- Si(111), with one H on each top Si atom, etch step (*Si)GeH2F → *SiH + GeHF(g) (GeHF leaving), 1.15 nm² cell: r2SCAN+rVV10 (remark: other bonds change too) ZPE correction to ΔEr to the separated products -0.09 eV
- (001)-(2×1) surface of Ge, clean away from the reaction site, reaction I* + H* → HI(g) (recombinative desorption) at facing atoms of two dimer rows (Ge-I and Ge-H), surface supercell of 2.56 nm²: r2SCAN+rVV10 ZPE correction to the reaction energy, with separated products as the final state -0.08 eV
- HfO2 glass, reaction Hf-O + HF → Hf-F + H-O of one molecule with one Hf-O bond, local geometry of one bond selected for a low transition state: length 2.08 Å, Hf–O–Hf angles involving it 106° and 147°, 6 O nearest neighbours at the attacked Hf, 3 Hf at the leaving O: r2SCAN+rVV10 (remark: a learned potential made the glass; other bonds change too; the molecule falls apart with no barrier; the attacked bond doesn't fully break) zero-point vibrational energy correction to the reaction energy (isolated molecule and bare glass as reactants) 0.12 eV
- α-Al2O3(0001), hydroxylated, 15.3 bridging OH groups/nm², reaction O-H* + Si2Cl6 → O-Si(SiCl3)Cl2* + HCl (first ligand exchange; SiCl3 = trichlorosilyl), surface supercell of 1.37 nm²: r2SCAN+rVV10 (remark: other bonds change too) change in the reaction energy on including ZPE, for separated reactants going to separated products -0.13 eV
- otherwise H-covered Si(001)-2×1, reaction Br* + H* → HBr(g) (recombinative desorption) at neighbouring atoms of two dimers in one row (Ge-Br and Ge-H), 2.36 nm² cell: r2SCAN+rVV10 ZPE correction to the reaction energy, with separated products as the final state -0.07 eV
- α-cristobalite SiO2(101) with 4.9 single Si-OH groups per nm², etch step (*NH)(*O)2SiF + H(g) → (*O)2SiHF + *NH• (H• breaking the Si-N back bond, from the Si side; NH in place of one of the site's O neighbours), cell area 1.63 nm²: r2SCAN+rVV10 (remark: the product is barely a minimum) zero-point vibrational energy correction to the reaction energy, separated reactants to product 0.17 eV
- 4H-SiC(0001), with one F on each top Si atom, etch step (*C)3SiF + H(g) → Si-H-C, with the radical bridging the two atoms whose bond has parted (H• breaking the Si-C back bond, from the C side), 0.98 nm² cell: r2SCAN+rVV10 (remark: on the hexagonally stacked one of this polytype's two terraces) change in zero-point energy from the separated reactants to the product 0.19 eV
- W(110) with 3.5×10¹⁴ F/cm² on its terrace, etch step *WO2F + *F → WO2F2(g) (the W is an adatom, and takes F from the terrace), cell area 1.13 nm²: r2SCAN+rVV10 (remark: other bonds change too) ZPE correction to ΔEr to the separated products -0.01 eV
- uncovered (0001) surface of beta-phase Si3N4, etch step SOCl2(g) → Cl (on 1 Si) + SOCl (on 1 N and 1 Si) (SOCl2 breaking its S-Cl bond), in-plane cell area of 1.50 nm²: r2SCAN+rVV10 (remark: the surface is metastable, as it has a lower form) change in zero-point energy from the separated reactants to the product 0.07 eV
- amorphous Si2N2O with NH2, OH and NH surface densities of 1.7, 3.4 and 3.4 nm⁻², respectively, etch step (*NH)(*O)SiF2 + HCl(g) → (*O)SiClF2···*NH2 (HCl adding across the Si-N back bond; once the site has reacted with 1 HF), on the Si atom with Si–F (1.58, 1.60 Å), Si–O (1.62 Å) and Si–N (1.68 Å) bonds in the starting structure, 1.18 nm² per cell: r2SCAN+rVV10 (remark: its edge-sharing tetrahedra may be unusually reactive; one patch of a glass that a learned potential made; one site of one small amorphous model; other bonds change too; the surface is metastable, as it has a lower form) change in zero-point energy from the separated reactants to the product 0.19 eV
- fluorinated β-Ga2O3(010), with 11.6 F per nm², ligand transfer F* + AlCl(CH3)2 → Cl* + AlF(CH3)2, which hands Cl to a top Ga atom (originally bonded to 3 F and 2 O; already with 2 Cl in place of as many F), 1.37 nm² cell: r2SCAN+rVV10 (remark: other bonds change too; the ligand ends on another atom; the surface is metastable, as it has a lower form) zero-point correction to ΔEr, non-interacting reactants to non-interacting products 0.00 eV
- adsorbate-free Si(001)-(2×1) strained biaxially by +1.5% in the surface plane, reaction Sb (second layer) + Si (top layer) → Sb (top layer) + Si (second layer) (direct exchange between the top two layers; the two bonded atoms swap places directly, with no adatom or vacancy to help), surface supercell of 2.44 nm²: r2SCAN+rVV10 (remark: a bare dimer is flat rather than buckled in some state; on this stretched face a flat dimer may be lower) ZPE contribution to the reaction energy ΔE 0.02 eV